First-principles data

compound, symmetry, system, functional, remark, result
triclinic CdAl₂SeTe₃, P1, -, DFT (LDA), doubtful: it includes the strain energy of another functional's geometry, E_f -0.49 eV/atom
MgAg2SiS4, I-42m, -, DFT (r2SCAN), -, bulk modulus B 64 GPa
hexagonal TiMoCN, P-6, -, hybrid DFT (HSE06), doubtful: it includes the strain energy of another functional's geometry, E_f -0.50 eV/atom
TaV2N3, P63mc, -, DFT-PBEsol, doubtful, ρ(300 K) 140.6 uOhm cm
tetragonal YScRuAg, P4mm, -, r2SCAN+SOC, -, E_f -0.47 eV/atom
CoMoCu, P4/nmm, -, AM05, -, average volume per atom 12.4 A^3/atom
trigonal MoCl₆, P-31m, at 1 GPa, rVV10, without LO-TO splitting, maximum zone-center phonon frequency (no LO-TO splitting) 371 cm^-1
orthorhombic CdHg₃STe₃, Amm2, "biaxial ε_∥ = +0.8%, (001) plane", DFT-PBEsol, -, strain energy E_s 0.491 meV per atom; mean biaxial stress (tension positive) 0.294 GPa